DFT results

r2SCAN+rVV10 run on CoIn2Te4 in I-42m finished: mean spins with what they induce (Co) = 3 μB
DFT-r2SCAN run on Gd3In3Pt2 in #189 finished: sizes of spin moments (with spin-orbit coupling, Gd) = 7.05 μB
DFT-r2SCAN run on GaIrPdSnSr in #129 finished: shear modulus = 36.5 GPa, Young's modulus = 97.1 GPa, Poisson ratio = 0.33, density = 9.11 g/cm³, hydrostatic bulk modulus = 95.5 GPa, universal anisotropy index = 0.20
DFT-r2SCAN run on Ca2Ir4Ge3As in P-4m2 finished: shear modulus = 42.2 GPa, Young's modulus = 116 GPa, Poisson ratio = 0.37, density = 10.5 g/cm³, hydrostatic bulk modulus = 149 GPa, universal anisotropy index = 0.11
DFT-r2SCAN run on SbTi6Zn in #187 finished: formation energy = -0.3 eV/atom
r2SCAN+rVV10 run on AgBa2Bi in #123 finished: states at Fermi level with spin-orbit coupling = 0.34 per eV per atom
r2SCAN+rVV10 run on BaBiCuSb in #129 finished: colour CIELAB (L*) = 64, colour CIELAB (a*) = 16, colour CIELAB (b*) = -3, colour CIELAB (C*) = 17
r2SCAN+rVV10 run on C13H10FNO in P21 finished: electron density of states mass = 6.2 m_e, effective density of conduction states at 300 K = 3.8e+20 per cm³, distance to the next conduction band = 0.00 eV, hole mass = 3.0 m_e, hole density of states mass = 3.5 m_e, effective density of valence states at 300 K = 1.6e+20 per cm³
DFT-HSE06 run on NiSb2Se4 in #12 finished: theoretical least direct gap = 1.31 eV, theoretical band gap with spin-orbit coupling = 1.24 eV
r2SCAN+rVV10 run on Br8ClNb2 in #2 finished: hole mass (at 2° from [1−11]) = 0.57 m_e, hole mass (at 6° from [1−1−1]) = 11 m_e
DFT-r2SCAN run on CeH7Ni4Pd in #216 finished: theoretical band gap = 0.0 eV
DFT-r2SCAN run on NbScZn17 in #160 finished: states at the Fermi level = 0.26 per eV per atom